First-principles data

At the r2SCAN meta-GGA level, dichromium carbide (space group Pnma, #62) shows a Cr–C nearest-neighbor distance of 2.06 Å.
According to r2SCAN+rVV10, Rb3At2Br (space group Immm, #71) has a Rb–Br nearest-neighbor distance of 3.46 Å and a Rb–At nearest-neighbor distance of 3.66 Å.
According to r2SCAN+rVV10, C10H14B2Cl4N2O4Pt (space group P-1) has a H–O nearest-neighbor distance of 0.97 Å, a N–H nearest-neighbor distance of 1.03 Å, a H–C nearest-neighbor distance of 1.08 Å, a B–O nearest-neighbor distance of 1.36 Å, a nearest-neighbour spacing d(C–C) of 1.38 Å and a H–Cl nearest-neighbor distance of 2.22 Å.
At the r2SCAN meta-GGA level, Ba2IrH5 (space group I4mm, #107) shows an Ir–H nearest-neighbor distance of 1.69 Å and a Ba–H nearest-neighbor distance of 2.83 Å.
According to r2SCAN meta-GGA, Sr2Rh4BiSb3 (space group P-4m2, #115) has a Rh–Sb nearest-neighbor distance of 2.61 Å, a Rh–Bi nearest-neighbor distance of 2.69 Å and a Sr–Rh nearest-neighbor distance of 3.48 Å.
According to r2SCAN meta-GGA, TiTaCo2 (space group Fm-3m, #225) has a Ta–Co nearest-neighbor distance of 2.62 Å and a Ti–Co nearest-neighbor distance of 2.62 Å.
According to r2SCAN+U, NaLi3CrSbO6 (space group C2, #5) has a Sb–O nearest-neighbor distance of 1.98 Å, a Cr–O nearest-neighbor distance of 1.99 Å, a Li–O nearest-neighbor distance of 2.07 Å and a Na–O nearest-neighbor distance of 2.22 Å.
At the r2SCAN meta-GGA level, Pd7InSi2 (space group I4/mmm, #139) shows a Pd–Si nearest-neighbor distance of 2.41 Å and a Pd–In nearest-neighbor distance of 2.81 Å.
At the r2SCAN meta-GGA level, Na3DyTm2S6 (space group C2/m, #12) shows a Tm–S nearest-neighbor distance of 2.71 Å, a Dy–S nearest-neighbor distance of 2.74 Å and a Na–S nearest-neighbor distance of 2.88 Å.
At the r2SCAN+rVV10 level, C10H6CdN10O6 (space group C2/c, #15) shows a C–H nearest-neighbor distance of 1.08 Å, an O–N nearest-neighbor distance of 1.23 Å, a nearest-neighbour spacing d(N–N) of 1.30 Å, a C–N nearest-neighbor distance of 1.33 Å and a Cd–O nearest-neighbor distance of 2.40 Å.
At the r2SCAN+rVV10 level, BiCdSe2Br (space group C2/m, #12) shows a Cd–Se nearest-neighbor distance of 2.70 Å, a Bi–Se nearest-neighbor distance of 2.74 Å and a Cd–Br nearest-neighbor distance of 2.83 Å.
At the r2SCAN+U level, Na2Sr3NpO6 (space group C2/m, #12) shows a Np–O nearest-neighbor distance of 2.28 Å, a Sr–O nearest-neighbor distance of 2.46 Å and a Na–O nearest-neighbor distance of 2.54 Å.